C4H3Cl4O4Rb (P-1) by r2SCAN+rVV10 → electron effective mass parallel to the layers 9.0 m_e, conduction-band density-of-states effective mass 9.4 m_e, conduction band effective density of states Nc at 300 K 7.3e+20 cm^-3, energy difference between the first and second conduction bands 0.01 eV, effective mass of a hole (m*h) 12 m_e, in-plane mh* 14 m_e